hybrid DFT (HSE06) predicts that NbMo8 (I4/mmm) (+0.5% biaxial strain in the (001) plane) has a calculated band gap of 0.00 eV.

PBEsol+DMFT gives Sr2NiI (P2_1/m) (at the lattice parameters of Sr2PtI) a calculated band gap of 0.00 eV.

HSEsol gives TiIr (P4/mmm) (under uniaxial strain of -0.8% in the [110] direction) a calculated band gap of 0.00 eV. As measured, unstrained TiIr (phase not stated) has a band gap of 0 eV (a metal, no gap).

DFT (LDA) predicts that C4H9NO4Te (Pc) has a calculated band gap of 3.38 eV.

GW (G0W0@r2SCAN) predicts that TlCuCdS2 (P2/c) has a calculated band gap of 1.91 eV.

hybrid DFT (HSE06) predicts that CdAs2 (I4122) (+1% biaxial strain in the (110) plane) has a calculated band gap of 0.87 eV. Measurements on unstrained CdAs2 (tetragonal, I4122) find a band gap of 1.0 eV.

RS-DDH gives CaC4O4 (I4_1/amd) (under uniaxial strain of +1.6% in the [100] direction) a calculated band gap of 7.07 eV.

HISS predicts that NaLiTa2O6 (R3) (ordering with R3 symmetry, 23% of pairs unlike) has a calculated band gap of 4.36 eV.